DFT results

Within HSE06 on r2SCAN geometries, a Ga atom (neighbours O at 1.86, 1.92, 1.94 and 1.96 Å; H at 1.65 Å; nearest metal Zn at 2.81 Å; 1.65 Å from the defect) at interstitial H (charge -1; as H on metal; nearest metals Ga at 1.7 Å, Zn at 1.7 Å, Zn at 2.8 Å, Ga at 3.1 Å and Zn at 3.2 Å) in InGaZnO₄ in the amorphous state (remark: such values missed their lab check; a learned potential made the glass; usually not the lowest form at this charge) is found to have a ⁷¹Ga quadrupolar coupling constant C_Q of 6.7 MHz and an electric-field-gradient (EFG) asymmetry η of 0.45.